Computed values

TiC on nitride planes Al·Al·Al·Al·Al·Al·Al·Al·Al·Al·Al on GaN at +0% strain, In in channel plane 3 / LDA (remark: planes in order from the GaN) / 2DEG density 18.3 10¹²/cm² / barrier height (mean) 2.25 eV / minimum nitride-plane buckling 0.55 Å / 2DEG depth 5.49 Å / subband spacing 0.961 eV
TiN/AlN (9 ML)/GaN at −1.1% strain with In in channel monolayer 2 / PBE (remark: planes in order from the GaN) / 2DEG density 19.9 10¹²/cm² / minimum nitride-plane buckling 0.59 Å / 2DEG depth 3.80 Å / subband spacing 0.921 eV
NbN on eleven AlN monolayers on GaN at a strain of −2%, with In located in channel plane 3 / PBE (remark: planes in order from the GaN) / 2DEG density 29.1 10¹²/cm² / barrier height (mean) 1.79 eV / minimum nitride-plane buckling 0.60 Å / 2DEG depth 5.90 Å / subband spacing 1.15 eV
NbC/10 ML AlN/GaN under −2.4% strain with In in channel plane 3 / LDA (remark: planes in order from the GaN) / 2DEG density 15.2 10¹²/cm² / barrier height (mean) 2.31 eV / minimum nitride-plane buckling 0.59 Å / 2DEG depth 5.65 Å / subband spacing 1.20 eV